Computed values

Formula & Symmetry & Case & Theory & Result \\
\hline
Sn$_{3}$O$_{4}$ & P2$_{1}$/c & - & rVV10 & lowest Γ-point phonon frequency excluding acoustic modes (imaginary reported as negative) 70.42 cm⁻¹ \\
SnAg$_{2}$BeTeSe$_{3}$ & P1 & - & HSE06 & mean nearest-neighbour distance of Te 2.459 Å \\
TiSi5C6 & P3m1 & - & LDA & electron effective mass 1.16 mₑ \\
δ-Al$_{3}$Pd$_{2}$ & - & +1% (11$\bar{2}$0) biaxial strain & PBEsol & volume 16.0 Å³ per atom \\